Calculated properties

With DFT-PBEsol, we obtain for the point defect Cu(Co) (site 1 of 2) in kotoite-type B2Co3O6 (1 in 12) (remark: not the ground state) a total magnetization of the cell of 34 Bohr magnetons and a largest local magnetic moment (spin contribution) of 2.593 Bohr magnetons.

Calculations on the point defect V(N)^0 (site 5 of 5) in rhombohedral ordered Ga0.4Al0.6N (No. 160) (40-atom cell) with r2SCAN+D3(BJ)-ATM (remark: doubtful: the moment doesn't fit the electron count, so bands are partly filled on this k-mesh) yield a total magnetization of the cell of 0.600 Bohr magnetons and a largest local magnetic moment (spin contribution) of 0.024 Bohr magnetons.